PBEsol run on (010)-oriented monoclinic ordered Sc0.5Al0.25In0.25N surface [Cm], 4.7 Å thick film finished: average nearest-neighbour interatomic distance = 1.991 angstrom, film thickness measured between the outermost atomic centers = 3.582 angstrom, shortest interatomic distance = 1.837 angstrom
PBEsol run on (111)-oriented Cu3Au-type LiAu3 surface, 6.9 Å thick film finished: average nearest-neighbour interatomic distance = 2.793 angstrom, film thickness measured between the outermost atomic centers = 5.016 angstrom, shortest interatomic distance = 2.768 angstrom
r²SCAN run on BeF2 [P6222], (10-11) surface, 6.6 Å film finished: average nearest-neighbour interatomic distance = 1.504 angstrom, film thickness measured between the outermost atomic centers = 5.247 angstrom, shortest interatomic distance = 1.410 angstrom
PBEsol run on TiIrO4 [Cmmm], (010) surface, 6.5 Å film finished: average nearest-neighbour interatomic distance = 1.907 angstrom, film thickness measured between the outermost atomic centers = 5.915 angstrom, shortest interatomic distance = 1.809 angstrom
PBE run on rhombohedral RhCo intermetallic [R-3m], (10-10) slab, 4.6 Å thick film finished: average nearest-neighbour interatomic distance = 2.462 angstrom, film thickness measured between the outermost atomic centers = 3.432 angstrom, shortest interatomic distance = 2.413 angstrom
PBE run on CsI [Fm-3m], (110) surface, 13.9 Å film finished: average nearest-neighbour interatomic distance = 3.843 angstrom, film thickness measured between the outermost atomic centers = 10.98 angstrom, shortest interatomic distance = 3.803 angstrom
PBE run on orthorhombic TiSnS4 (titanium tin sulfide) [Imma], (110) slab, 10.2 Å thick film finished: average nearest-neighbour interatomic distance = 2.396 angstrom, film thickness measured between the outermost atomic centers = 8.440 angstrom, shortest interatomic distance = 2.290 angstrom
PBEsol run on (001)-oriented monoclinic Ga2Al2GeO8 surface [C2/m], 22.9 Å thick film finished: average nearest-neighbour interatomic distance = 1.832 angstrom, film thickness measured between the outermost atomic centers = 22.23 angstrom, shortest interatomic distance = 1.743 angstrom